First-principles data

- Ni(iPr-amd) adsorbed on Si-terminated NiSi2(111), iPr-amd: N,N'-diisopropylacetamidinate: optB88-vdW//rev-vdW-DF2 (remark: the same calculation in rev-vdW-DF2 missed its lab check) formation energy (reference phases: Ni(s), CH$_{4}$(g), NH$_{3}$(g), H$_{2}$(g)) 4.43 eV